DFT results

[r2SCAN+rVV10] monoclinic AuCuRb2I6 (space group C2/m, monoclinic): E_f = -0.77 eV atom⁻¹
[DFT-r2SCAN] orthorhombic Ga8Au3Y3 (space group Immm, orthorhombic): E_f = -0.60 eV atom⁻¹